Computed values

Calculations on the reaction O-H* + Hf(OtBu)4 → O-Hf(OtBu)3* + tBuOH (Hf(OtBu)4 = tetrakis(tert-butoxo)hafnium) on amorphous Si2N2O functionalized with NH2 at 1.7/nm², OH at 3.4/nm² and NH at 3.4/nm² (1.18 nm² supercell, gas pressure 10 Pa) with transition-state theory on rev-vdW-DF2//r2SCAN+rVV10 (remark: this method missed its lab check on sticking probabilities; a lower, reacted state exists; crowded by its periodic images; its edge-sharing tetrahedra may be unusually reactive; one patch of a glass that a learned potential made; the slab has a lower form) yield an Arrhenius activation energy for reaction from the adsorbed state (250 °C) of 0.24 eV, a decadic logarithm of the rate coefficient in s⁻¹ for reaction out of the adsorbed state at 250 °C of 10.3, a lg(k_rev/s⁻¹), T = 250 °C of 12.0 and a log10 of the reactive sticking coefficient at 250 °C of -3.2.

With ωB97M-V//r2SCAN+rVV10, we obtain for tetrakis(dimethylamido)hafnium adsorbed on a full inhibitor layer of isopropanol (bound by iPrOH + OH* → C3H7O* + H2O; 5.0 per nm²) on non-crystalline HfO2 with 6.7 surface OH groups per square nanometer (lateral cell area: 1.19 nm²) (remark: not checked against measurements; one patch of a glass that a learned potential made) an adsorption energy of the intact molecule, negative when bound of -0.85 eV.